First-principles data

hydroxylated (-111) surface of monoclinic HfO2 with 2.3 terminal and 2.3 bridging OH groups per nm², surface O atom (bonded to 3 Hf, and to Al of the adsorbate; 1.6 Å below the adsorbate-free surface's top heavy atom) beside the adsorbed product of the step O-H* + O-AlMe(OiPr)* → (O)2Al(OiPr)* + CH4 (earlier: AlMe2(OiPr) monomer binds at O-H and loses Me as CH4), 0.76 nm⁻² coverage by r²SCAN+rVV10 (remark: the product may have lower forms) → minimum O–Hf bond length 2.17 Å, longest O–Hf bond 2.21 Å, distance from surface O to the bonded Al atom of the adsorbate 1.90 Å